| Compound | Case | Theory | Remark | log10(net TOF / s⁻¹) at 150 °C, without competing reactions | log10(net TOF / s⁻¹) at 250 °C, without competing reactions | log10(net TOF / s⁻¹) at 350 °C, without competing reactions | log10(net TOF / s⁻¹) at 450 °C, without competing reactions |
|---|---|---|---|---|---|---|---|
| amorphous SiO2 with a methylated surface, used as a model of SiOCH, having 2.8 Si-CH3 and 1.4 OH per square nanometer | reaction O-H* + AlH3(NMe3) → O-AlH2(NMe3)* + H2 (AlH3(NMe3) = trihydrido(trimethylamine)aluminium), in-plane cell area 1.45 nm², pressure of the gas 10 Pa | transition-state theory on ωB97M-V//r2SCAN+rVV10 | r2SCAN+rVV10 missed its lab check on sticking probabilities; one patch of a glass that a learned potential made; the slab may have a lower form | 1.7 | 1.2 | 1.0 | 0.8 |